Computed values

* isolated manganese adatom on the (0001) surface of titanium subjected to 3% tensile biaxial strain: DFT-PBEsol (remark: functionals disagree on its spin) nearest-neighbor Ti distance at the lowest-energy site 2.21 angstrom, adsorption height at the most stable site, measured from the clean surface's topmost atom 1.40 angstrom, absolute value of the Hirshfeld-projected spin moment on the adatom, most stable site 0.14 μ_B